r²SCAN+rVV10 predicts that C4H6N2O6 in #2 has an elastic constant (C45) of -0.1 GPa, an elastic constant (C46) of 1.7 GPa and an elastic constant (C56) of -5.0 GPa.
r2SCAN meta-GGA predicts that GaMg2Ni2 in #15 has an elastic constant (C44) of 30.7 GPa, an elastic constant (C55) of 56.6 GPa, an elastic constant (C66) of 45.9 GPa, an elastic constant (C15) of -22.5 GPa, an elastic constant (C25) of 0.4 GPa and an elastic constant (C35) of -11.1 GPa.
r2SCAN meta-GGA predicts that La2Mg12In7 in P-3 has an elastic constant (C15) of -3.2 GPa.
r²SCAN+rVV10 predicts that C9H12O5 in P-1 has an elastic constant (C24) of 4.2 GPa, an elastic constant (C25) of 1.7 GPa, an elastic constant (C26) of 6.5 GPa, an elastic constant (C34) of 0.1 GPa, an elastic constant (C35) of -2.5 GPa and an elastic constant (C36) of -1.9 GPa.
r²SCAN+U predicts that FFeO4Se in #2 has an elastic constant (C24) of 0.3 GPa, an elastic constant (C25) of -7.6 GPa, an elastic constant (C26) of 4.1 GPa, an elastic constant (C34) of -14.9 GPa, an elastic constant (C35) of 3.8 GPa and an elastic constant (C36) of -7.1 GPa.
r2SCAN meta-GGA gives Al9MgPd2 in #141 an elastic constant (C11) of 130 GPa, an elastic constant (C12) of 72.8 GPa, an elastic constant (C13) of 78.1 GPa, an elastic constant (C33) of 162 GPa, an elastic constant (C44) of 34.9 GPa and an elastic constant (C66) of 38.8 GPa.
r2SCAN meta-GGA gives AlGa2Ru3 in #65 an elastic constant (C44) of 132 GPa, an elastic constant (C55) of 131 GPa and an elastic constant (C66) of 83.2 GPa.
r2SCAN meta-GGA predicts that Ga2YZn10 in #69 has an elastic constant (C11) of 111 GPa, an elastic constant (C12) of 65.6 GPa, an elastic constant (C13) of 57.8 GPa, an elastic constant (C22) of 156 GPa, an elastic constant (C23) of 63.3 GPa and an elastic constant (C33) of 153 GPa.
r2SCAN meta-GGA predicts that AgIrLa4 in #216 has an elastic constant (C11) of 53.1 GPa, an elastic constant (C12) of 50.3 GPa and an elastic constant (C44) of 13.9 GPa.
r2SCAN meta-GGA gives 6H-perovskite Ba3BiIr2O9 an elastic constant (C46) of 5.9 GPa.
r2SCAN meta-GGA predicts that SbTiZr in #139 has an elastic constant (C11) of 162 GPa, an elastic constant (C12) of 96.2 GPa, an elastic constant (C13) of 88.6 GPa, an elastic constant (C33) of 209 GPa, an elastic constant (C44) of 40.1 GPa and an elastic constant (C66) of 117 GPa.
r2SCAN meta-GGA predicts that HoRh3Si2 in #191 has an elastic constant (C11) of 332 GPa, an elastic constant (C12) of 88.0 GPa, an elastic constant (C13) of 130 GPa, an elastic constant (C33) of 395 GPa and an elastic constant (C44) of 99.7 GPa.
r2SCAN meta-GGA predicts that Ba2Al2Si3 in C2/m has an elastic constant (C46) of -5.9 GPa.
r2SCAN meta-GGA predicts that AgSiTeO6 in C2/c has an elastic constant (C46) of -6.5 GPa.
r2SCAN meta-GGA gives Ca2N4SnZr in #10 an elastic constant (C11) of 294 GPa, an elastic constant (C12) of 101 GPa, an elastic constant (C13) of 74.1 GPa, an elastic constant (C22) of 357 GPa, an elastic constant (C23) of 71.7 GPa and an elastic constant (C33) of 328 GPa.
r²SCAN+rVV10 predicts that CrTaS4 in P2/m has an elastic constant (C11) of 133 GPa, an elastic constant (C12) of 17.7 GPa, an elastic constant (C13) of 9.7 GPa, an elastic constant (C22) of 151 GPa, an elastic constant (C23) of 9.7 GPa and an elastic constant (C33) of 40.5 GPa.
r2SCAN meta-GGA predicts that La2Mg4IrPt in Amm2 has an elastic constant (C11) of 87.0 GPa, an elastic constant (C12) of 59.5 GPa, an elastic constant (C13) of 34.9 GPa, an elastic constant (C22) of 95.2 GPa, an elastic constant (C23) of 54.7 GPa and an elastic constant (C33) of 105 GPa.
r2SCAN meta-GGA gives GaLaYZn in #216 an elastic constant (C11) of 93.1 GPa, an elastic constant (C12) of 43.9 GPa and an elastic constant (C44) of 47.7 GPa.
r2SCAN meta-GGA predicts that GaLiN2Sr in #12 has an elastic constant (C44) of 61.8 GPa, an elastic constant (C55) of 66.6 GPa, an elastic constant (C66) of 78.7 GPa, an elastic constant (C15) of 0.3 GPa, an elastic constant (C25) of 4.1 GPa and an elastic constant (C35) of -10.4 GPa.
r2SCAN meta-GGA gives B2CoIr5Mg2 in #127 an elastic constant (C11) of 329 GPa, an elastic constant (C12) of 205 GPa, an elastic constant (C13) of 151 GPa, an elastic constant (C33) of 467 GPa, an elastic constant (C44) of 113 GPa and an elastic constant (C66) of 104 GPa.
r2SCAN meta-GGA gives MgAg8In2 in C2/m an elastic constant (C44) of 48.6 GPa, an elastic constant (C55) of 17.1 GPa, an elastic constant (C66) of 46.7 GPa, an elastic constant (C15) of -8.1 GPa, an elastic constant (C25) of 0.9 GPa and an elastic constant (C35) of 7.1 GPa.
r2SCAN meta-GGA predicts that LiLaTh2N4 in Cmcm has an elastic constant (C11) of 270 GPa, an elastic constant (C12) of 59.1 GPa, an elastic constant (C13) of 72.9 GPa, an elastic constant (C22) of 216 GPa, an elastic constant (C23) of 83.8 GPa and an elastic constant (C33) of 207 GPa.
r2SCAN meta-GGA predicts that Ti5Rh6In in P2/m has an elastic constant (C46) of 12.9 GPa.
r²SCAN+rVV10 gives C12H22CdCl2N4S2 in #2 an elastic constant (C45) of -2.1 GPa, an elastic constant (C46) of -2.6 GPa and an elastic constant (C56) of 1.2 GPa.